Simulation summary

- Ir4Ni3Ta (I4/mmm, no. 139), (001)-oriented surface: r2SCAN meta-GGA surface energy 2.49 J/m²